Dissolved Ti in ZrB2 (P6/mmm) (rich limits set by the pure elements or spontaneous vacancies, ignoring other compounds) was studied in RPBE on r2SCAN geometries (remark: the same calculation in r2SCAN missed its lab check; may not be converged with the cell's size; this route is in doubt), where its equilibrium activation energy for diffusion by the Zr vacancy mechanism, relative to its most stable site (Zr-rich limit) equals 10.62 eV and its activation energy for Zr-vacancy-mediated diffusion at equilibrium under B-rich conditions, referenced to the most stable site equals 7.63 eV.
Germanium impurity atoms dissolved in zirconium carbide ZrC (Fm-3m) (rich limits set by the pure elements or spontaneous vacancies, ignoring other compounds) was studied in PBEsol on r2SCAN geometries (remark: the same calculation in r2SCAN missed its lab check; this route is in doubt), where its equilibrium activation energy for diffusion by the Zr vacancy mechanism, relative to its most stable site (Zr-rich limit) equals 13.37 eV and its activation energy for Zr-vacancy-mediated diffusion at equilibrium under C-rich conditions, referenced to the most stable site equals 10.47 eV.